Within PBEsol, Sc4Y5Mg [P4/mmm] is found to have a V/N of 27.1 Å3/atom.